AlZrHf2 (P6_3/mmc, hexagonal) by DFT (r2SCAN) -> net spin moment 0.0 μ_B/atom
Ag3Li (I4/mmm, tetragonal), (112) facet by DFT (r2SCAN) -> r2SCAN-calculated hydrogen adsorption energy ΔE_H -0.06 eV, r2SCAN-calculated sulfur adsorption energy ΔE_S -1.09 eV, r2SCAN adsorption energy of H relative to that of S 1.02 eV
Al2Nd2SrO7 (I4/mmm, tetragonal) by hybrid DFT (HSE06) -> atomic volume 12 Å³/atom
IrNbGe (Pnma, orthorhombic), (101) facet by DFT (r2SCAN) -> specific surface energy 2.2 J m⁻²
Co4Fe (I4/m, tetragonal), (310) facet by DFT (r2SCAN) -> adsorption energy of intact H2O (r²SCAN) -0.54 eV
tetragonal Mo3Gd2O12 by DFT (r2SCAN) -> bulk modulus K 62 GPa
perovskite MnSmO3 by DFT (r2SCAN) -> modulus of rigidity 76 GPa, Young's modulus of elasticity 198 GPa
HfAg (P4/nmm) by DFT (r2SCAN) -> atomic volume 19 Å³/atom
hexagonal GaS by r²SCAN+rVV10 for the defects, against the other code's G0W0 band edges -> p-type doping limit above the G0W0 VBM 0.13 eV, n-type Fermi-level limit below the G₀W₀ conduction band edge -0.47 eV
rhombohedral NdOF by DFT (r2SCAN) -> self-trapped hole level depth 2.16 eV, self-trapping energy for holes 0.697 eV
Al3PtNb2 (P6_3/mmc, hexagonal), (10-10) facet by DFT (r2SCAN) -> specific surface energy 2.1 J m⁻²
Al4GeSi3O14 (P2), no spin by DFT (r2SCAN) -> atomic volume 11 Å³/atom
Ag2ZnSiTe4 (I-4) by hybrid DFT (HSE06) -> calculated min. direct gap 1.53 eV, calculated fundamental gap including spin–orbit effects 1.31 eV
CuLi2Ge2 (R-3m, rhombohedral) by DFT (r2SCAN) -> crystallographic density D_x 5.15 g/cm3, energy relative to competing phases 163 meV atom⁻¹, atomisation energy per atom 3.09 eV per atom, electronic DOS g(E_F) 0.23 per eV per atom
Fe3Y (P6_3/mmc, hexagonal), (10-10) facet by DFT (r2SCAN) -> work function φ 3.2 eV
HfSc5N6 (C2/m, monoclinic) by DFT (r2SCAN) -> ΔH_f -2.2 eV per atom
Ca3Cs4F10 (I4/mmm, tetragonal) by DD-r²SCANH with spin-orbit coupling -> calculated VBM–CBM gap 11.4 eV
chalcopyrite CuGaTe2 (I-42d) by the study of doping limits (r²SCAN, against HSE06's band edges) -> n-type doping limit below the conduction band minimum 0.611 eV, p-type dopability limit above the valence band edge -0.38 eV
pyrophanite (TiMnO3), (11-20) facet, on: cation by r²SCAN+U -> NH3 adsorption energy at a metal or metalloid cation site -1.17 eV
Pr2Ti3O8Br2 (Pbcn) by DFT (r2SCAN) -> atomic volume 15 Å³/atom
PbSr3O4 (Pmn2_1, orthorhombic) by DFT (r2SCAN) -> atomic volume 17 Å³/atom
PtSc2Si (P2_1/m, monoclinic) by DFT (r2SCAN) -> net spin moment 0.0 μ_B/atom
ScCuTe2 (C2/m, monoclinic) by r²SCAN+rVV10 -> crystallographic density D_x 6.04 g/cm3, energy relative to competing phases 14 meV atom⁻¹, atomisation energy per atom 4.25 eV per atom
Y2Ge5 (Pmmn, orthorhombic), Sn at infinite dilution by DFT (r2SCAN) -> Sn solution energy E_sol -0.07 eV, Sn solution enthalpy at saturation -0.07 eV, ΔV per Sn atom 7.6 Å3
LaTiN2 (P4/nmm) by DFT (r2SCAN) -> ΔH_f -1.7 eV per atom
scheelite WSrO4 by TASK -> calculated smallest vertical gap minus fundamental gap at the TASK level 0.00 eV
TaRuP (Pnma) by r²SCAN+rVV10 -> net spin moment 0.0 μ_B/atom
W3I7 (P2_1/c, monoclinic) by DFT (r2SCAN) -> crystallographic density D_x 5.94 g/cm3, energy relative to competing phases 10 meV atom⁻¹, atomisation energy per atom 3.51 eV per atom
TaIrO4 (I4_1md, tetragonal), (211) facet by DFT (r2SCAN) (remark: may be polar) -> specific surface energy 1.7 J m⁻²
Sc4Sr3O9 (R3, rhombohedral) by r²SCANh -> atomic volume 14 Å³/atom
Zn3IrSr4 (Pmm2, orthorhombic) by DFT (PBEsol) -> bulk modulus K 32 GPa
Bi2OSe2 (P4/nmm, tetragonal), carriers: holes by HSE06 with spin-orbit coupling where it matters, at 300 K -> m*_DOS,h (HSE06) 0.99 m0